First-principles data

The band of the N-H stretch of weakly hydrogen-bonded NH bonded to two Si (one mode per cell) at the reacting site after the step N-H* + SiHCl3 → N-SiHCl2* + HCl on NH₂/NH-terminated β-Si₃N₄(0001) (6.0 NH₂ nm⁻², 6.0 NH nm⁻²) (1.5 nm² supercell) was studied in r²SCAN+rVV10 (remark: the product may have lower forms), where its mean length of the stretching bonds equals 1.016 Å, its Cartesian force constant between the bond's two atoms (along the bond) equals 39.9 eV/Å² and its hydrogen-bond length from H to N equals 2.47 Å.

Within optB88-vdW//rev-vdW-DF2, the reaction step c-C5H5* → CHCHCHCHCH* over Pt(111) (remark: the same calculation in rev-vdW-DF2 missed its lab check) is found to have an activation barrier from the adsorbed reactant of 1.52 eV.

Within r²SCAN+rVV10, WCl5 adsorbed on bare GaAs(110) (coverage 0.74 per nm², intact) is found to have a net Bader charge on the adsorbate of -0.44 e, a vacuum level shift on adsorption of 0.40 eV and a magnitude of the adsorbate's Hirshfeld spin moment of 1.03 μB.

Within r2SCAN, an O atom (bonded to 2 In and 2 Ga; 3.94 Å from the defect) at an O vacancy (charge +2; the missing O was bonded to 3 Ga; nearest metals Ga at 2.1 Å, Ga at 2.3 Å, Ga at 2.7 Å, Ga at 2.7 Å and Ga at 3.8 Å) in non-crystalline In-Ga oxide of metal composition In:Ga = 1:5 (remark: not checked against measurements; a learned potential made the glass; without the cell's charged background, about 0.2 eV higher per unit of positive charge; with the core hole its sign may differ) is found to have an initial-state O 1s binding-energy shift (relative to its element's mean in the defect-free film) of -0.01 eV and an initial-state O 1s binding-energy shift (relative to the same atom without the defect) of 0.59 eV.

One impact of a neutral 50 eV Ar atom on initially bare TiN(100), after adding 8.4 Cl per nm² (incident along the normal, aimed at a point 0.1 Å from the highest atom, which is Cl, on a line that passes 0.10 Å from Cl 2.2 Å above the top and 0.10 Å from Ti at the top, slab at 0 K, depths below the host's highest atom, negative above it) was studied in r²SCAN molecular dynamics (remark: one trajectory, not a mean), where its gain in potential energy (at 0.8 fs) equals -0.02 eV, its gain in potential energy (at 5 fs) equals 0.07 eV, its gain in potential energy (at 9.2 fs) equals 1.16 eV, its gain in potential energy (at 13.5 fs) equals 7.86 eV, its gain in potential energy (at 18.7 fs) equals 25.35 eV and its gain in potential energy (at 20 fs) equals 25.01 eV.

Within r²SCAN+rVV10, a surface Zr atom (bonded to 7 O, and to F of the adsorbate; 1.4 Å below the adsorbate-free surface's top heavy atom) beside reacted CF2 (split into CF (on O and Zr) and F (on Zr)) on bare m-ZrO₂(1̄11) surface (surface concentration Γ = 0.75 nm⁻²) (remark: other products may be lower) is found to have a shortest bond length Zr-O of 1.97 Å, a longest bond length Zr-O of 2.37 Å and a bond length Zr-F (to the adsorbate) of 2.70 Å.

An O atom (bonded to 3 Ga at 1.78 to 1.92 Å) in amorphous form of Ga₂O₃ (pristine, quenched model 5) was studied in r²SCAN with semicore states (remark: such values missed their lab check; a learned potential made the glass), where its quadrupole coupling C_Q of ¹⁷O equals 5.33 MHz.

An O atom (bonded to 2 In and 2 Ga at 2.04 to 2.23 Å) in amorphous In-Ga-Zn oxide (In:Ga:Zn = 3:2:1) (defect-free, quenched sample 7) was studied in LAK on r²SCAN geometries (remark: such values missed their lab check; a learned potential made the glass), where its quadrupole coupling C_Q of ¹⁷O equals -2.14 MHz.

Within r²SCAN with HSE06 band edges, a silicon atom occupying an oxygen lattice site in cubic lanthanum sesquioxide in Ia3̄, #206 (under the most favourable growth conditions for the dopant, Δμ_Si = -0.56 eV and Δμ_O = -5.41 eV relative to the elemental phases) (remark: not checked against measurements) is found to have a formation energy with Fermi level at valence band top (charge +3) of -7.61 eV, a formation energy with Fermi level at valence band top (charge +1) of -0.44 eV, a formation energy with Fermi level at valence band top (charge 0) of 2.65 eV, a formation energy with Fermi level at valence band top (charge -1) of 7.08 eV and a formation energy with Fermi level at valence band top (charge -2) of 11.21 eV.

The recoil ejection of S from the surface of initially bare Cu(110), then modified (added S: 2.8 per nm²) (kick along the outward normal to the S atom, which has 5 S-Cu bonds to the surface and is outermost, 0.72 nm² cell at 0 K, one trajectory after a recoil of 5.594 eV) was studied in r²SCAN molecular dynamics, where its kinetic energy of the S along the normal (at 9.22 fs) equals 4.89 eV, its kinetic energy of the S along the normal (at 19.88 fs) equals 3.38 eV, its kinetic energy of the S along the normal (at 33.39 fs) equals 1.82 eV, its kinetic energy of the S along the normal (at 48.54 fs) equals 1.07 eV, its kinetic energy of the S along the normal (at 72.48 fs) equals 0.54 eV and its kinetic energy of the S along the normal (at 106.46 fs) equals 0.27 eV.

An O atom (bonded to 1 In, 1 Ga and 1 Zn; 3.45 Å from the defect) at interstitial H (charge -1; as a hydroxyl; nearest metals Zn at 2.6 Å, In at 2.7 Å, In at 3.0 Å, In at 3.1 Å and In at 3.1 Å) in amorphous In-Ga-Zn-O (In:Ga:Zn = 2:1:1) was studied in r2SCAN (remark: not checked against measurements; a learned potential made the glass; metals trap two of the electrons, and in HSE06 such forms are almost never as stable as charge +1; includes a lasting rearrangement of the glass; without the cell's charged background, about 0.2 eV higher per unit of positive charge; with the core hole its sign may differ), where its initial-state O 1s binding-energy shift (relative to its element's mean in the defect-free film) equals -0.19 eV and its initial-state O 1s binding-energy shift (relative to the same atom without the defect) equals 0.14 eV.

An O atom (bonded to 2 In and 1 Ga; 2.49 Å from the defect) at interstitial H (charge -1; as H on metal; nearest metals In at 1.8 Å, In at 2.0 Å, In at 2.1 Å, Ga at 3.2 Å and In at 3.5 Å) in non-crystalline In-Ga oxide of metal composition In:Ga = 2:1 was studied in r2SCAN (remark: not checked against measurements; a learned potential made the glass; usually not the lowest form at this charge; without the cell's charged background, about 0.2 eV higher per unit of positive charge; with the core hole its sign may differ), where its initial-state O 1s binding-energy shift (relative to its element's mean in the defect-free film) equals -0.19 eV and its initial-state O 1s binding-energy shift (relative to the same atom without the defect) equals -0.07 eV.

Within ωB97X-D3(BJ), gaseous PMe2(NiPr2) (name: (diisopropylamino)dimethylphosphine) is found to have a P-C distance (center to ligand) of 1.840 Å, a P-N distance of 1.691 Å, a C-P-C angle of 99 degrees and a C-P-N angle of 104 degrees.

gaseous MoH(CO)2 (name: dicarbonylhydridomolybdenum) was studied in binary-encounter-Bethe (BEB) theory on G0W0 levels//ωB97X-D3(BJ) (remark: not checked against measurements), where its total electron-impact ionization cross section at 50 eV equals 12.9 Å², its total electron-impact ionization cross section at 70 eV equals 13.6 Å², its total electron-impact ionization cross section at 100 eV equals 13.3 Å², its total electron-impact ionization cross section at 200 eV equals 10.8 Å², its total electron-impact ionization cross section at 500 eV equals 6.49 Å² and its total electron-impact ionization cross section at 1000 eV equals 3.97 Å².

The reaction C-H* + ZnEt2 → C-ZnEt* + C2H6 (ligand exchange on a hydrogen-ended surface) on diamond(111) slab whose top C atoms each bear a single H (surface cell area 0.88 nm²) was studied in HSE06-D3(BJ)//r²SCAN+rVV10 (remark: not checked against measurements), where its activation barrier (from the adsorbed state) equals 2.78 eV, its transition-state energy (relative to the separated reactants) equals 2.24 eV, its reverse barrier (from the adsorbed products) equals 2.74 eV and its overall barrier (largest rise from any state to a later one, desorption included) equals 2.78 eV.

A Ga atom (with a share of the trapped electrons; neighbours O at 1.82, 1.87 and 1.99 Å; nearest metal In at 2.71 Å; 1.54 Å from the defect) at an O vacancy (charge 0; the missing O was bonded to 2 In and 1 Ga; nearest metals Ga at 1.5 Å, In at 1.7 Å, In at 2.5 Å, Ga at 2.8 Å and Zn at 3.1 Å) in amorphous In-Ga-Zn-O (In:Ga:Zn = 2:3:1) was studied in r2SCAN (remark: a learned potential made the glass), where its gain of s electrons in the atom's sphere (relative to the same atom without the defect) equals 0.06.

Within PBEsol (partly with r²SCAN force constants) + T-matrix and Boltzmann transport, a lead atom occupying a carbon lattice site in 3C-carborundum (charge state +3, 3 unpaired electrons, free-carrier scattering neglected) (remark: the same calculation in r2SCAN missed its lab check on dopants that give free carriers; the defect's scattering is probably a little low; leaves out scattering by the defect's spin or reorientation; from a small supercell, whose images affect the defect strongly) is found to have a threshold defect concentration (lowering the lattice thermal conductivity at 300 K by 10%) of 2.5e+18 cm⁻³ and a threshold defect concentration (lowering the lattice thermal conductivity at 300 K by 50%) of 3.3e+19 cm⁻³.

Within r²SCAN+rVV10, one Ti atom on free-standing monolayer 1H-MoS2 with one S vacancy in the upper face, at 4% biaxial tension (where it lands from above) (remark: this method missed its lab check) is found to have a height above the sheet's mid-plane of 1.78 Å.

the reaction H₂* → 2 H* on Ru(101̄5) precovered with 2.4 PhEt per nm² (1.69 nm² cell, PhEt: ethylbenzene) was studied in optB88-vdW//rev-vdW-DF2 (remark: the same calculation in rev-vdW-DF2 missed its lab check on clean surfaces' barriers; getting through the layer probably has a higher barrier; no saddle, as the path falls straight to the products), where its energy of the proposed path's top above the separately adsorbed products equals 1.24 eV and its energy of the proposed path's top relative to the gas-phase reactant equals 0.08 eV.

Within HSE06 ΔSCF on r²SCAN+rVV10 geometries, a surface O atom (bonded to 3 Al, and to Nb of the adsorbate; level with the adsorbate-free surface's top heavy atom; one of 3 alike) beside intact adsorbed NbCl5 on bare alpha-Al₂O₃ (0001) (surface concentration Γ = 0.73 nm⁻²) (remark: its lab check passed, but had no case like this; at best metastable, as a reacted form is lower) is found to have a core-level O 1s binding energy (from the vacuum level of the adsorbate-free surface, calibrated to one measured line) of 536.25 eV and a core-level O 1s binding-energy shift (relative to the substrate's own line) of 1.02 eV.

Within DD-r²SCAN, the indium–sulfur complex (In(Hf)–S(O)) in monoclinic hafnium(IV) oxide (lowest-energy structure taken separately for each charge) (remark: its two charges lie on unlike sites or axes; not checked against measurements) is found to have a transition level above valence band (+3/+1) of 2.20 eV, a pressure coefficient of the transition level's height above the valence band (+3/+1) of -11 meV/GPa and a pressure coefficient of the transition level's depth below the conduction band (+3/+1) of 19 meV/GPa.

Within PBEsol, Mg at the Ir(111)/TiN(111) coincidence interface with Ti-terminated TiN (1.02 nm² of interface per solute atom, surface cell ratio 16:13, relative rotation 13.9°, residual TiN strain 0.8% / 0.8%) (remark: not checked against measurements; an idealized interface, with no sites tried inside the TiN) is found to have a segregation energy from a substitutional site in bulk Ir (negative if bound) (most stable site) of -0.14 eV.

layered hexagonal GaN alloyed with In (16.7% of the cation sublattice), flat layers imposed (wz (0001) in-plane lattice, ε∥ = -3%, 1 SQS, Ga₄₀In₈N₄₈) was studied in r²SCAN+rVV10, where its effective coordination number of Ga equals 3.2, its mean bond length of Ga equals 1.856 Å, its effective coordination number of In equals 3.5, its mean bond length of In equals 2.081 Å, its effective coordination number of N equals 3.1 and its mean bond length of N equals 1.875 Å.

the reaction Co(CH₃N(CH₂)CH₂CH₂N(CH₃)CH₃)* → Co* + CH₃N(CH₂)CH₂CH₂N(CH₃)CH₃* on Co/Si-terminated CoSi₂(110) was studied in RPBE//rev-vdW-DF2 (remark: an earlier saddle may be higher), where its activation barrier from the adsorbed reactant equals 0.35 eV.